Calculated properties

compound; symmetry; method; result
Sc2Zn3Ge; Pmm2; r²SCAN; "worst-axis resistivity scaling figure of merit ρ0 × λ 20.1 ×10⁻¹⁶ Ω m²; current spin polarisation P -3 %"
RhPd2Sb6; P-31m; r²SCAN; worst-axis resistivity scaling figure of merit ρ0 × λ 22.5 ×10⁻¹⁶ Ω m²
Sr2YPt4Zn3; P-4m2; r²SCAN; worst-axis resistivity scaling figure of merit ρ0 × λ 20.8 ×10⁻¹⁶ Ω m²
NbPd14In; P4/mmm; r²SCAN; worst-axis resistivity scaling figure of merit ρ0 × λ 13.1 ×10⁻¹⁶ Ω m²
Ti5NbPt6; Cmmm; r²SCAN; "worst-axis resistivity scaling figure of merit ρ0 × λ 11.8 ×10⁻¹⁶ Ω m²; current spin polarisation P -2 %"
Y5SnSe4; I4/m; r2SCAN+rVV10; worst-axis resistivity scaling figure of merit ρ0 × λ 20.9 ×10⁻¹⁶ Ω m²
Sc6IrAl5; Cmmm; r²SCAN; worst-axis resistivity scaling figure of merit ρ0 × λ 43.4 ×10⁻¹⁶ Ω m²
CaMgCu2Ga2; P-3m1; r²SCAN; worst-axis resistivity scaling figure of merit ρ0 × λ 34.9 ×10⁻¹⁶ Ω m²
EuRhIn2; Cmcm; r²SCAN; "worst-axis resistivity scaling figure of merit ρ0 × λ 26.1 ×10⁻¹⁶ Ω m²; current spin polarisation P -29 %"
La3YPd12; P4/mmm; r²SCAN; worst-axis resistivity scaling figure of merit ρ0 × λ 22.0 ×10⁻¹⁶ Ω m²
In2Ga4Bi; P2/m; r²SCAN; worst-axis resistivity scaling figure of merit ρ0 × λ 16.6 ×10⁻¹⁶ Ω m²
Ti2ReB2; P4/mbm; r²SCAN; worst-axis resistivity scaling figure of merit ρ0 × λ 29.4 ×10⁻¹⁶ Ω m²
9M-BaIrO3; -; r²SCAN; worst-axis resistivity scaling figure of merit ρ0 × λ 452 ×10⁻¹⁶ Ω m²
CoPd2Sn4; R-3m; r²SCAN; worst-axis resistivity scaling figure of merit ρ0 × λ 45.9 ×10⁻¹⁶ Ω m²
SrPtAuBi2; P21/m; r2SCAN+rVV10; worst-axis resistivity scaling figure of merit ρ0 × λ 49.8 ×10⁻¹⁶ Ω m²
BaPt2O4; I41/a; r²SCAN; worst-axis resistivity scaling figure of merit ρ0 × λ 34.6 ×10⁻¹⁶ Ω m²
Ba2PdAuAl6; R-3m; r²SCAN; worst-axis resistivity scaling figure of merit ρ0 × λ 34.0 ×10⁻¹⁶ Ω m²
Zr2NiSiP; P63/mmc; r²SCAN; worst-axis resistivity scaling figure of merit ρ0 × λ 16.9 ×10⁻¹⁶ Ω m²
Mg4Sn2Bi; P21/m; r²SCAN; worst-axis resistivity scaling figure of merit ρ0 × λ 27.2 ×10⁻¹⁶ Ω m²
DyCo4B4; P42/nmc; r²SCAN; worst-axis resistivity scaling figure of merit ρ0 × λ 45.6 ×10⁻¹⁶ Ω m²
MgPd2In2; P-3m1; r²SCAN; worst-axis resistivity scaling figure of merit ρ0 × λ 11.8 ×10⁻¹⁶ Ω m²
YPt2Cu2; I4/mmm; r²SCAN; worst-axis resistivity scaling figure of merit ρ0 × λ 22.5 ×10⁻¹⁶ Ω m²
Cu2GeSe3; P31m; r²SCAN; worst-axis resistivity scaling figure of merit ρ0 × λ 58.9 ×10⁻¹⁶ Ω m²
CrTiTe4; P2/m; r2SCAN+rVV10; worst-axis resistivity scaling figure of merit ρ0 × λ 80.4 ×10⁻¹⁶ Ω m²